First-principles data

- MgZnO2 (space group 26, Pmc2₁) with an Zr concentration of 6.6×10²⁰ cm⁻³ on Mg sites (3.12% of them), non-SOC calculation, ordered alloy host at its undoped r2SCAN lattice constants, periodic neutral impurity array: r²SCAN (remark: not checked against measurements) E_v(doped) − E_v(undoped) for the lowest sublevel of the split edge -0.054 eV, weight of the lowest split VBM level in the spectral function 28 %, energy of the second-lowest VBM-derived level in the doped crystal relative to the undoped VBM 0.033 eV, spectral weight of the second-lowest VBM-derived level 56 %
- 4H-SiC (P63mc) with a substitutional Be concentration of 1.3×10²¹/cm³ (2.78% of C lattice sites), periodically repeated neutral dopants, k site coordinated by 4 Si, r2SCAN lattice constants of the pristine host, site symmetry 3m, no SOC: LAK on r2SCAN geometries (remark: not checked against measurements; another form is close in energy, and other methods may prefer it; the valence band edge is ill-defined) shift of the lowest majority-spin VBM-derived level upon doping -0.175 eV, spectral weight carried by the lowest level split from the top of the valence band, for majority spin 67 %, change in energy with doping of the next-to-lowest level split from the top of the valence band, for majority spin 0.835 eV, majority-spin spectral weight of the second-lowest level of the split valence band edge 28 %
- Se-substituted beta-Ga2O3 (C2/m, O-site fraction 1.11%, dopant concentration 6.3×10²⁰ cm⁻³), neutral dopants repeated periodically, site with 3 Ga neighbors of which 1 tetrahedral, r2SCAN lattice constants of the undoped host, SOC neglected: r²SCAN (remark: not checked against measurements) E_v(doped) − E_v(undoped) for the lowest sublevel of the split edge -0.037 eV, weight of the lowest split VBM level in the spectral function 73 %, energy of the second-lowest VBM-derived level in the doped crystal relative to the undoped VBM 0.692 eV, spectral weight of the second-lowest VBM-derived level 7 %
- cubic SrTiO3 (Pm-3m) with Nb on 6.25% of the Ti sites (1.0×10²¹ cm⁻³), periodic array of neutral dopants, at the undoped r2SCAN lattice, no spin-orbit coupling: TASK on r2SCAN geometries (remark: not checked against measurements; forms that distort the whole host were lower) E_v(doped) − E_v(undoped) for the lowest sublevel of the split edge -0.174 eV, weight of the lowest split VBM level in the spectral function 13 %, energy of the second-lowest VBM-derived level in the doped crystal relative to the undoped VBM -0.062 eV, spectral weight of the second-lowest VBM-derived level 87 %
- F-43m BP with [Mg_B] = 1.3×10²¹ cm⁻³ (3.12% of B sites), non-SOC calculation, ordered array of neutral impurities, host at its undoped r2SCAN lattice constants: HSE06 on r2SCAN geometries (remark: not checked against measurements; its carriers are neither clearly free nor bound; the valence band edge is ill-defined) E_v(doped) − E_v(undoped) for the lowest sublevel of the split edge -0.819 eV, weight of the lowest split VBM level in the spectral function 27 %, energy of the second-lowest VBM-derived level in the doped crystal relative to the undoped VBM 0.384 eV, spectral weight of the second-lowest VBM-derived level 70 %
- diamond-cubic Si (Fd-3m) with 3.12% of its atoms replaced by O (1.5×10²¹ cm⁻³), neutral dopants in a periodic supercell, undoped r2SCAN lattice parameters, C_2v site symmetry, without SOC: LAK on r2SCAN geometries (remark: not checked against measurements; the host is distorted throughout the cell) E_v(doped) − E_v(undoped) for the lowest sublevel of the split edge -0.299 eV, weight of the lowest split VBM level in the spectral function 43 %, energy of the second-lowest VBM-derived level in the doped crystal relative to the undoped VBM 0.144 eV, spectral weight of the second-lowest VBM-derived level 29 %, doping-induced shift of the third-lowest level into which the valence band edge splits 1.171 eV, spectral weight of the third-lowest VBM-derived level 12 %
- B-substituted beta-Ga2O3 (C2/m, Ga-site fraction 1.67%, dopant concentration 6.3×10²⁰ cm⁻³), charge-neutral periodic doping, site bonded to 4 oxygen atoms, cell fixed to the undoped r2SCAN lattice, dopant site symmetry m, no spin-orbit interaction: LAK on r2SCAN geometries (remark: not checked against measurements; another form is close in energy, and other methods may prefer it) E_v(doped) − E_v(undoped) for the lowest sublevel of the split edge -0.093 eV, weight of the lowest split VBM level in the spectral function 13 %, energy of the second-lowest VBM-derived level in the doped crystal relative to the undoped VBM 0.012 eV, spectral weight of the second-lowest VBM-derived level 77 %
- In2O3 (Ia-3) with Se on 3.12% of the In sites (9.5×10²⁰ cm⁻³), periodic array of neutral dopants, site beside 6 O, at the undoped r2SCAN lattice, site symmetry 1, no spin-orbit coupling: r²SCAN (remark: not checked against measurements; another form is close in energy, and other methods may prefer it) E_v(doped) − E_v(undoped) for the lowest sublevel of the split edge -0.190 eV, weight of the lowest split VBM level in the spectral function 29 %, energy of the second-lowest VBM-derived level in the doped crystal relative to the undoped VBM 0.047 eV, spectral weight of the second-lowest VBM-derived level 54 %
- In2O3 (Ia-3) with F on 1.04% of the O sites (4.8×10²⁰ cm⁻³), periodic array of neutral dopants, at the undoped r2SCAN lattice, no spin-orbit coupling: TASK on r2SCAN geometries (remark: not checked against measurements) E_v(doped) − E_v(undoped) for the lowest sublevel of the split edge -0.151 eV, weight of the lowest split VBM level in the spectral function 8 %, energy of the second-lowest VBM-derived level in the doped crystal relative to the undoped VBM -0.004 eV, spectral weight of the second-lowest VBM-derived level 90 %
- β-Ga2O3 (C2/m) with Se on 5.56% of the O sites (3.2×10²¹ cm⁻³), periodic array of neutral dopants, site beside 3 Ga (1 of them tetrahedral), at the undoped r2SCAN lattice, no spin-orbit coupling: HSE06 on r2SCAN geometries (remark: not checked against measurements; the valence band edge is ill-defined) E_v(doped) − E_v(undoped) for the lowest sublevel of the split edge -0.215 eV, weight of the lowest split VBM level in the spectral function 62 %, energy of the second-lowest VBM-derived level in the doped crystal relative to the undoped VBM 1.291 eV, spectral weight of the second-lowest VBM-derived level 21 %
- heavily Bi-doped ZnO (P6₃mc) at a doping level of 5.9×10²⁰ cm⁻³ (1.39% of Zn replaced), non-SOC calculation, ordered array of neutral impurities, host at its undoped r2SCAN lattice constants: r²SCAN (remark: not checked against measurements) E_v(doped) − E_v(undoped) for the lowest sublevel of the split edge -0.256 eV, weight of the lowest split VBM level in the spectral function 12 %, energy of the second-lowest VBM-derived level in the doped crystal relative to the undoped VBM 0.028 eV, spectral weight of the second-lowest VBM-derived level 84 %
- Mn-doped SiGe (F-43m, 7.3×10²⁰ cm⁻³, 3.12% of Si sites substituted), non-SOC calculation, ordered alloy host at its undoped r2SCAN lattice constants, periodic neutral impurity array: HSE06 on r2SCAN geometries (remark: not checked against measurements; the valence band edge is ill-defined) shift of the lowest majority-spin VBM-derived level upon doping -0.408 eV, spectral weight carried by the lowest level split from the top of the valence band, for majority spin 47 %, change in energy with doping of the next-to-lowest level split from the top of the valence band, for majority spin 0.701 eV, majority-spin spectral weight of the second-lowest level of the split valence band edge 50 %
- Ca-doped GaAs (F-43m, 6.9×10²⁰ cm⁻³, 3.12% of Ga sites substituted), non-SOC calculation, ordered array of neutral impurities, host at its undoped r2SCAN lattice constants: LAK on r2SCAN geometries (remark: not checked against measurements) E_v(doped) − E_v(undoped) for the lowest sublevel of the split edge -0.541 eV, weight of the lowest split VBM level in the spectral function 8 %, energy of the second-lowest VBM-derived level in the doped crystal relative to the undoped VBM 0.068 eV, spectral weight of the second-lowest VBM-derived level 90 %
- Zn-doped SiGe (F-43m, 3.7×10²⁰ cm⁻³, 1.56% of Si sites substituted), non-SOC calculation, ordered alloy host at its undoped r2SCAN lattice constants, periodic neutral impurity array: r²SCAN (remark: not checked against measurements) E_v(doped) − E_v(undoped) for the lowest sublevel of the split edge -0.362 eV, weight of the lowest split VBM level in the spectral function 22 %, energy of the second-lowest VBM-derived level in the doped crystal relative to the undoped VBM 0.188 eV, spectral weight of the second-lowest VBM-derived level 77 %
- 2H-MoS2 (space group P63/mmc) with Hf replacing 4.17% of the Mo atoms (7.7×10²⁰ cm⁻³), periodically doped bulk layered solid, neutral dopants, cell held at the pristine r2SCAN+rVV10 size and shape, no spin-orbit interaction: r2SCAN on r2SCAN+rVV10 geometries (remark: not checked against measurements; its carriers just fill a band of the ordered array, and might be free in a random alloy) E_v(doped) − E_v(undoped) for the lowest sublevel of the split edge -0.699 eV, weight of the lowest split VBM level in the spectral function 9 %, energy of the second-lowest VBM-derived level in the doped crystal relative to the undoped VBM 0.117 eV, spectral weight of the second-lowest VBM-derived level 88 %
- SiC (polytype 3C, space group F-43m, dopant Mg, C-site dopant occupancy 3.12%, concentration 1.5×10²¹ cm⁻³), periodic dopant array, charge state q = 0, cell fixed to the undoped r2SCAN lattice, local symmetry 3m, no SOC: r²SCAN (remark: not checked against measurements; another form is close in energy, and other methods may prefer it) E_v(doped) − E_v(undoped) for the lowest sublevel of the split edge -0.180 eV, weight of the lowest split VBM level in the spectral function 78 %, energy of the second-lowest VBM-derived level in the doped crystal relative to the undoped VBM 1.445 eV, spectral weight of the second-lowest VBM-derived level 9 %